Calculated properties

Crystal, Symmetry, Functional, Result
Rb2Ag2ZrSe3S, P1, r2SCAN+rVV10, electron mass (at 17° from the normal to the ab plane) 0.37 m_e; electron mass (at 19° from b) 0.40 m_e; electron mass (at 8° from the normal to the bc plane) 0.53 m_e
Na4Au2SbAs, Amm2, r2SCAN, electron mass (along a) 0.087 m_e; electron mass (along b) 0.49 m_e; electron mass (along c) 0.76 m_e
Ca2Mn2Si4O11(OH)4·2H2O, C2, r2SCAN+U, electron mass (along b) 4.5 m_e
NaLiFe2Cl8, I-4m2, r2SCAN+U+rVV10, electron mass (along c) 42 m_e